HSE06 hybrid DFT predicts that a Si dangling bond (backed by two O and one Si) with Al in place of the Si near the interface of SiO2 on Si(001) (model 2) (0.9 angstroms inside the SiO2 (amorphous) from interface 1) (remark: one site in one model; a metastable level; the defect moves or rebonds away from this site; the carrier is trapped on other atoms nearby; this method missed its lab check) has a thermodynamic transition level ε(0/-1) relative to the Si valence band maximum of 0.99 eV.

HSE06 hybrid DFT predicts that an As atom on the Si dangling-bond site, back-bonded to two Si and one O, near the HfO2/Si(001) interface (in the silicon, 0.5 Å away from interface 1 with HfO2, top (001) face) (remark: one site in one model; this method missed its lab check) has a thermodynamic transition level ε(0/-2) relative to the Si valence band maximum of 0.95 eV.

HISS gives interstitial O near the interface of Hf0.5Zr0.5O2/SiO2 on Si(001) (0.7 Å into the amorphous SiO2 from interface 2, the first interface of SiO2 with Hf0.5Zr0.5O2, bonded to 1 Hf + 2 Zr at charge 0, bonded to 1 Hf + 2 Si at charge -2) (remark: one site in one model; one charge is only metastable; its depth differs with its charge; the same calculation in HSE06 missed its lab check) a thermodynamic transition level ε(-1/-2) relative to the Si valence band maximum of -2.71 eV.

HISS gives a silicon vacancy (V_Si) in the vicinity of the Si(001)-Si4O5N2 interface (d = 1.0 Å into Si from interface 1, site coordinated by 1 O and 3 Si atoms) (remark: one site in one model; the same calculation in HSE06 missed its lab check) a thermodynamic transition level ε(+1/0) relative to the Si valence band maximum of 0.70 eV.

TASK gives a silicon vacancy (V_Si) in the vicinity of the Si(001)-HfSiO4 interface (Si region, 8.6 Å from its upper (001) boundary with HfSiO4 (interface no. 1), 4 Si in the site's first coordination shell) (remark: one site in one model; one charge is only metastable; the same calculation in HSE06 missed its lab check) a thermodynamic transition level ε(+1/0) relative to the Si valence band maximum of -0.19 eV.

r2SCAN meta-GGA predicts that a silicon vacancy (V_Si) in the vicinity of the Si(001)-Si2N2O interface (Si side of interface 1, 2.3 Å in, site bound to 4 Si) (remark: one site in one model; one charge is only metastable; a nearby site is lower; a lower state of another sort isn't counted; not converged with the cell's size; the same calculation in HSE06 missed its lab check) has a thermodynamic transition level ε(-1/-2) relative to the Si valence band maximum of 0.95 eV.

HISS gives H_i in the interfacial region of Si3N4 on Si(111) (within amorphous Si3N4, 0.9 Å off interface 1, attached to 1 N in charge state q = +1, to 1 N in charge state q = -1) (remark: one site in one model; a metastable level in HSE06; the H stays a proton, with its electrons on the stack's own atoms; the same calculation in HSE06 missed its lab check) a thermodynamic transition level ε(0/-1) relative to the Si valence band maximum of 1.25 eV.